First-principles data

[PBEsol on HSE06 geometries] Si, Sb_{Si}-V_{Si}, charge 0, spin 1/2, about Cs symmetry, nucleus: Si with 3 Si at 2.34 to 2.35 Å, with the most spin (remark: the ground state is unsure): integrated spin magnetization in the atom's Voronoi volume = 0.386 electrons